Simulation summary

H interstitial in amorphous In-Mg-Zn-O (In:Mg:Zn = 3:1:2), mean of the values at the individual sites by HSE06 + transition-state theory with r2SCAN prefactors (remark: a learned potential made the glass; not checked against measurements) => log10 proton-transfer rate constant (s⁻¹) at 100 °C, O–H···O → O···H–O, lowest-barrier hop, q = +1 6.4, log10 proton-transfer rate constant (s⁻¹) at 250 °C, O–H···O → O···H–O, lowest-barrier hop, q = +1 8.2, log10 proton-transfer rate constant (s⁻¹) at 400 °C, O–H···O → O···H–O, lowest-barrier hop, q = +1 9.1
4H-SiC in No. 186, Sc–H defect pair (Sc_Si–Hᵢ), lowest-energy configuration for each charge state by HSE06 (remark: not checked against measurements) => relaxation volume ΔV_rel of the -2 charge state, Fermi energy at the valence band edge 12.6 Å^3, relaxation volume in charge state -2 with the Fermi level at the conduction band minimum 11.8 Å^3, rate of change of the formation energy with equibiaxial tensile strain in (001), charge -2, Fermi level at the top of the valence band -299 meV/%, dE_f/dε for uniaxial stress ∥ [100] (ε > 0 in tension, q = -2, EF = E_VBM, min. over orientations) -120 meV/%, max. dE_f/dε over orientations (uniaxial stress ∥ [100], tensile ε > 0, q = -2, EF = E_VBM) -115 meV/%
hydroxyl-covered monoclinic HfO₂(1̄11) with OH densities of 2.3 nm⁻² (terminal) and 2.3 nm⁻² (bridging), C atom (in C9H23HfN3; bonded to 3 H and N; one of 3 alike) of the adsorbed product of the step O-Hf(NEtMe)3* + O → O-Hf(NEtMe)2(NMeCHMe)* + OH (earlier: Hf(NEtMe)4 binds at O-H and loses NEtMe as HNEtMe), at a coverage of 0.76/nm² by r2SCAN ΔSCF on r2SCAN+rVV10 geometries (remark: not checked against measurements; the product may have lower forms) => C 1s CLS referenced to C bonded to 3 H and N in free Hf(NMeEt)4, average of 4 like atoms -0.56 eV, ground-state (initial-state) contribution to the C 1s binding-energy shift relative to C bonded to 3 H and N in gaseous Hf(NEtMe)4, averaged over 4 such atoms 0.60 eV, final-state part of the C 1s binding-energy shift vs. the mean of 4 C atoms bonded to 3 H and N in gas-phase Hf(NEtMe)4 -1.16 eV
the product complex of the gas-phase ligand exchange MoCl5 + Al(N(CH3)2)3 → Mo(N(CH3)2)Cl4 + Al(N(CH3)2)2Cl, doublet by ωB97M-V//ωB97X-D3(BJ) (remark: not checked against measurements) => enthalpy relative to the separated reactants at 298 K -244.6 kJ mol⁻¹
adsorbate-free Al(111), Ru atom (in C5H5Ru; bonded to 5 C, and to 4 Al of the surface) of the adsorbed product of the step RuCp2 → Ru(C5H5)* + C5H5*, at a coverage of 0.91/nm² by r2SCAN ΔSCF on r2SCAN+rVV10 geometries (remark: not checked against measurements; the product may have lower forms; less sure for a transition metal in a compound) => core-level Ru 3d5/2 binding-energy shift (relative to Ru bonded to 10 C in gaseous RuCp2, after adding the adsorbate-free surface's work function) -2.30 eV, initial-state part of the Ru 3d5/2 shift (relative to Ru bonded to 10 C in gaseous RuCp2, after adding the adsorbate-free surface's work function) 0.60 eV, final-state (screening) part of the Ru 3d5/2 shift (relative to Ru bonded to 10 C in gaseous RuCp2, after adding the adsorbate-free surface's work function) -2.90 eV
a-In–Ga–Zn–O with cation ratio In:Ga:Zn = 2:3:1, O atom (neighbours Ga at 1.89 Å (which has 4 O), Zn at 1.98 Å (4 O), In at 2.13 Å (4 O), Ga at 2.18 Å (5 O); 3.51 Å from the defect) at an O vacancy holding one H (charge 0; as H on metal; the missing O was bonded to 2 In and 2 Ga; nearest metals Ga at 2.0 Å, In at 2.1 Å, Ga at 2.2 Å, In at 2.2 Å and Zn at 3.4 Å) by r2SCAN (remark: a learned potential made the glass; it may ionize in a larger cell; this form is never the stable one in HSE06) => s-orbital spin population in the atom's PAW sphere 0.009 electrons, p-projected spin density integrated over the atomic PAW sphere 0.044 electrons
Mo in No. 229, vacancy-mediated La diffusion, substituting for Mo, as a complex with a vacant Mo site by optB86b-vdW on r2SCAN geometries (remark: not checked against measurements) => 3D migration barrier 2.18 eV, highest saddle-point energy for solute jumps, relative to the most stable solute–vacancy pair 2.18 eV, solute–vacancy binding energy (positive = attractive) 1.33 eV
gas-phase dissociative ionization e⁻ + BMe2(dmp) → BMe(dmp)⁺ + CH3 + 2 e⁻, dmp: 3-dimethylaminopropyl by ωB97M-V//ωB97X-D3(BJ) (remark: not checked against measurements) => 0 K thermochemical limit for the reaction 8.13 eV
Si in Fd-3m, O on Si's site at the extrinsic stacking fault on (111), charge 0 by HSE06 on r2SCAN geometries (VASP) (remark: not checked against measurements) => segregation energy at the site closest to the fault plane (negative = bound) 0.005 eV, minimum segregation energy among sites near the fault, negative if attractive -0.024 eV
beta-Si₃N₄ in No. 176, O–H defect pair (O_N–Hᵢ), 3-fold Si-coordinated N site, mean distance 1.74 Å, total magnetic moment 1 μB for q = -1 and 0 μB for q = -2, metastable configuration for q = -1 by HSE06 (remark: one charge is never the lowest (negative U); it has rearranged away from the named sites; the pair isn't bound at some charges; such values missed their lab check) => ΔE_rel at q = -1, initial geometry q = -2 1.79 eV, ΔE_rel at q = -2, initial geometry q = -1 2.02 eV
Si-H scission by NH₂O⁻ (aq., SiH₂(GeH₃)-H cluster for SiGe), 3 added explicit waters, c(etchant) = 1 mol/L, along the associative path by ωB97M-V/SMD//B3LYP-D4 (remark: this method missed its lab check) => contribution of the gas-phase electronic energy to Δ‡G at T = 25 °C -4.2 kJ mol⁻¹, continuum solvation contribution to ΔG‡ at 25 °C 26.5 kJ mol⁻¹, ΔZPE‡ at 25 °C -1.2 kJ mol⁻¹, thermal enthalpy contribution to ΔG‡ at 25 °C -0.3 kJ mol⁻¹, −TΔS contribution to ΔG‡ at 25 °C 50.1 kJ mol⁻¹
germanium-doped cubic BN (space group F-43m), 1.56% N-site substitution, 1.3×10²¹ cm⁻³, neutral impurities periodically arranged on sites of 3m symmetry, undoped crystal's r2SCAN cell dimensions, no spin-orbit interaction by HSE06 on r2SCAN geometries (remark: not checked against measurements; another form is close in energy, and other methods may prefer it) => computed mean energy of the lowest minority-spin Ge p level in the gap (above the valence band edge) 1.90 eV, computed bottom of the lowest minority-spin Ge p level in the gap (above the valence band edge) 1.67 eV, computed top of the lowest minority-spin Ge p level in the gap (above the valence band edge) 2.15 eV, filling of the lowest minority-spin Ge p level in the gap 100 %, share on Ge of the lowest minority-spin Ge p level in the gap 35 %
Co_3 cluster on the clean m-WO₃(001) surface, minimum-energy configuration found, non-reacted with the surface by PBEsol (remark: the same calculation in r2SCAN+rVV10 missed its lab check; may include a change of the surface itself; an atom lies within the surface) => energy gain per atom on clustering of isolated adatoms (positive if clustering is favorable) -0.28 eV, reaction energy for cluster(N) → cluster(N−1) + isolated adatom, all adsorbed -0.71 eV
a Si vacancy near the interface of Al2O3 on Si(001), 0.4 Å into the Si from interface 2, the lower (001) face of Si against Al2O3, at a site bonded to 2 O + 2 Si by TASK (remark: one site in one model; one charge is only metastable; includes a wider rearrangement of the stack; the carrier is trapped on other atoms nearby; its rebonding leaves an atom further out short of a bond; not converged with the cell's size; the same calculation in HSE06 missed its lab check) => Fermi energy relative to the Si VBM at which charge states +2 and +1 are equally stable -0.72 eV, Fermi energy relative to the Si VBM at which charge states +1 and 0 are equally stable -0.65 eV
bixbyite In₂O₃ in No. 206, Ge–Zn defect pair (Ge_In–Zn_In), charge +1, spin 1/2, on the In site with 6 O at a mean 2.18 Å and the In site with 6 O at a mean 2.19 Å, about C1 symmetry, nucleus: O with 1 Zn at 2.19 Å and 3 In at 2.26 to 2.43 Å, with the most spin by PBEsol on HSE06 geometries (remark: a lower, rearranged state exists) => isotropic hyperfine parameter a for ¹⁷O -26.9 MHz, anisotropic part b of the ¹⁷O hyperfine interaction (A∥ = a_iso + 2b) -64.4 MHz, oxygen-17 quadrupole coupling constant (QCC) -7.60 MHz, ∫(ρ↑ − ρ↓) dV over the atom's Voronoi cell 0.433 electrons
Ir(MeCp) adsorbed on Ir(111) precovered with 3.7 N per nm², supercell area of 1.61 nm² by optB88-vdW//rev-vdW-DF2 (remark: the same calculation in rev-vdW-DF2 missed its lab check on clean surfaces; the clean surface's cell may differ in width) => E_ads − E_ads(clean surface), positive if weaker 0.04 eV
a-In–Ga–Zn–O with cation ratio In:Ga:Zn = 3:2:1, In atom (bonded to 6 O; 3.71 Å from the defect) at interstitial H (charge -1; as H on metal; nearest metals In at 1.8 Å, Ga at 1.9 Å, Ga at 2.3 Å, In at 2.6 Å and Ga at 3.7 Å) by r2SCAN (remark: such values missed their lab check, which had only other elements; a learned potential made the glass; usually not the lowest form at this charge; includes a lasting rearrangement of the glass; the sign means little, as η is near 1) => ¹¹⁵In quadrupole coupling C_Q (eQV_zz/h) -226 MHz, quadrupolar asymmetry 0.93
bilayer of MoSiGeN4 (N-Ge-N-Mo-N-Si-N from the bottom) on WSi2N4 in AbBcBbA AbBcBbA stacking, anion positions in capital letters, lowest plane first, strained to remove the lattice mismatch by HSE06-D3(BJ) on r2SCAN+rVV10 geometries (remark: not checked against measurements) => electrostatic potential jump from the vacuum below to the vacuum above 579.9 mV
α-Al₂O₃ in No. 167, Ga–Mg defect pair (Ga_Al–Mg_Al), charge +2, spin 3/2, about C1 symmetry, nucleus: O with 3 Al at 1.90 to 1.99 Å, 2.69 Å from the atom with the most spin, the lower in isotropic coupling's size of 2 such by HSE06 => isotropic hyperfine parameter a for ¹⁷O -18.1 MHz, anisotropic part b of the ¹⁷O hyperfine interaction (A∥ = a_iso + 2b) -40.4 MHz, oxygen-17 quadrupole coupling constant (QCC) -12.6 MHz, η_EFG 0.14, ∫(ρ↑ − ρ↓) dV over the atom's Voronoi cell 0.800 electrons, s-orbital spin population in the atom's PAW sphere 0.013 electrons
SiHCH₃ adsorbed on the (110) facet of tetragonal-phase MoSi₂ terminated by molybdenum and silicon by RPBE//rev-vdW-DF2 (remark: the same calculation in rev-vdW-DF2 missed its lab check) => formation energy (gas-phase references: CH₄, SiH₄, H₂) -0.31 eV
clean (110) face of InAs, neutral Zn atom on In's site, 1.57 nm² supercell by rev-vdW-DF2//r2SCAN+rVV10 (remark: r2SCAN+rVV10 missed its lab check) => surface segregation energy from the 6th atomic layer, negative if favorable 0.15 eV, segregation energy from the sixth atomic layer to the second atomic layer, negative if favourable 0.12 eV, E_seg (layer 6 → layer 3), negative if favorable 0.02 eV, E_seg(6→4), negative = favourable 0.00 eV
monoclinic ZrO2 in P21/c, C on O's site next to Sc on Zr's site, charge +1, spin 1, on the O site with 3 Zr at a mean 2.09 Å, about C1 symmetry, nucleus: O with 4 Zr at 2.12 to 2.33 Å, 2.59 Å from the atom with the most spin by r2SCAN on HSE06 geometries => oxygen-17 quadrupole coupling constant (QCC) -0.90 MHz, ∫(ρ↑ − ρ↓) dV over the atom's Voronoi cell 0.040 electrons
amorphous Ga-Zn oxide (Ga:Zn = 1:2), O atom (bonded to 2 Ga and 1 Zn; 3.81 Å from the defect) at interstitial H (charge -1; as a hydroxyl; nearest metals Zn at 2.5 Å, Ga at 2.5 Å, Zn at 2.6 Å, Ga at 2.7 Å and Zn at 2.8 Å) by r2SCAN (remark: such values missed their lab check; a learned potential made the glass; it may ionize in a larger cell; metals trap two of the electrons, and in HSE06 such forms are almost never as stable as charge +1) => NQCC C_Q for ¹⁷O 5.32 MHz, quadrupolar asymmetry 0.60
bare Ag(111) substrate, ordered monolayer of the thiol C12H23F3S (R-SH → RS* + ½ H2, R = 12,12,12-trifluorododecyl), 4.63 molecules/nm², 1 per cell by optB88-vdW on rev-vdW-DF2 geometries (remark: this kind of calculation missed its lab check; without the metal adatoms that real thiolates bind; such changes were mostly too negative; noisy by about 0.05 eV) => coating-induced work function change 0.63 eV